Calculated properties

compound  system  theory  remark  theoretical mean energy of the majority-spin C p level in the gap (above the valence band edge) [eV]  theoretical bottom of the majority-spin C p level in the gap (above the valence band edge) [eV]  theoretical top of the majority-spin C p level in the gap (above the valence band edge) [eV]  filling of the majority-spin C p level in the gap [%]  share on C of the majority-spin C p level in the gap [%]
P-4m2 InAlP2 with 3.4×10²⁰ C atoms/cm³ occupying 3.12% of the In positions  long-range-ordered alloy, q = 0 dopant with periodic images, r2SCAN lattice of the undoped host, site point group m, no SOC  TASK on r2SCAN geometries  not checked against measurements; another form is close in energy, and other methods may prefer it  0.45  0.39  0.48  100  33